First-principles data

| Formula | Symmetry | Theory | Shear modulus [GPa] | Elastic modulus [GPa] |
|---|---|---|---|---|
| Cr8F48Mo7Sn | R-3, No. 148 | r²SCAN+U | 30 | 67 |
| double perovskite Ba2MnO6W | - | r²SCAN+U | 68 | 175 |
| HfNi3 | Pmmn, No. 59 | r²SCAN+rVV10 | 78 | 208 |
| Cu2LiP2Sm | P-3m1, No. 164 | r2SCAN | 62 | 153 |